[r2SCAN shifted to the HSE06 gap] Ta2RuPdSn2 in I-42d: n⊥c (λ = 589 nm) = 6.49, refractive index along the c axis at 589 nm = 6.28
[r2SCAN+rVV10 shifted to the HSE06 gap] rhombohedral LiAgPb2Br6 in R3, no. 146: n⊥c (λ = 589 nm) = 2.22, refractive index along the c axis at 589 nm = 2.17
[r2SCAN+rVV10 shifted to the HSE06 gap] BaNd2S4 in Pnma: refractive index along the a axis at 589 nm = 2.53, refractive index nb at 589 nm = 2.55, refractive index along the c axis at 589 nm = 2.54
[r2SCAN+rVV10 shifted to the HSE06 gap] Ho2SiAt2 in R-3m: n⊥c (λ = 589 nm) = 1.94, refractive index along the c axis at 589 nm = 3.41
[r2SCAN+U shifted to the HSE06 gap] monoclinic Ho2NiB4O10 in P21/c, no. 14: refractive index nb at 589 nm = 1.82, refractive index n for 589 nm light polarised at 42° to the c axis = 1.83, principal refractive index at 589 nm (43° from a) = 1.86
[r2SCAN shifted to the HSE06 gap] orthorhombic NiSiSe in Pca21, no. 29: refractive index along the a axis at 589 nm = 5.43, refractive index nb at 589 nm = 6.00, refractive index along the c axis at 589 nm = 5.36
[r2SCAN+rVV10 shifted to the HSE06 gap] trigonal HgSnS in P3m1, no. 156: n⊥c (λ = 589 nm) = 3.86, refractive index along the c axis at 589 nm = 4.00
[r2SCAN+rVV10 shifted to the HSE06 gap] C10H9BrRu in P21/m: refractive index nb at 589 nm = 1.80, n(589 nm) nearly ⊥ bc = 1.88, refractive index n for 589 nm light polarised at 5° to the c axis = 2.08
[r2SCAN+rVV10 shifted to the HSE06 gap] Bi2O2BrCl in P4mm: n⊥c (λ = 589 nm) = 2.56, refractive index along the c axis at 589 nm = 2.35
[r2SCAN+U shifted to the HSE06 gap] Sr2GaMoO6 in P21/c: refractive index n for 589 nm light polarised almost normal to the a–b plane = 1.79, principal refractive index at 589 nm (6° from a) = 2.03, refractive index nb at 589 nm = 2.01
[r2SCAN+rVV10 shifted to the HSE06 gap] tetragonal Cs2CdCl2F2 in I4/mmm, no. 139: n⊥c (λ = 589 nm) = 1.66, refractive index along the c axis at 589 nm = 1.71
[r2SCAN shifted to the HSE06 gap] monoclinic Mg2TaNi3Sb3 in Cc, no. 9: principal refractive index at 589 nm (22° from a) = 3.95, refractive index nb at 589 nm = 4.38, refractive index n for 589 nm light polarised at 41° to the c axis = 4.35
[r2SCAN+rVV10 shifted to the HSE06 gap] orthorhombic CaBi2O(BO3)2 in Pnma, no. 62: refractive index along the a axis at 589 nm = 2.18, refractive index nb at 589 nm = 2.06, refractive index along the c axis at 589 nm = 2.12
[r2SCAN shifted to the HSE06 gap] hexagonal LaSeF in P-6m2, no. 187: n⊥c (λ = 589 nm) = 2.54, refractive index along the c axis at 589 nm = 2.62
[r2SCAN+rVV10 shifted to the HSE06 gap] monoclinic CaLaAgTe3 in P21/m, no. 11: refractive index n for 589 nm light polarised at 6° to the c axis = 3.21, refractive index nb at 589 nm = 3.35, n(589 nm) nearly ⊥ bc = 3.42
[r2SCAN+U shifted to the HSE06 gap] RbK2MoO4 in Fmm2: refractive index along the a axis at 589 nm = 1.85, refractive index nb at 589 nm = 1.89, refractive index along the c axis at 589 nm = 1.82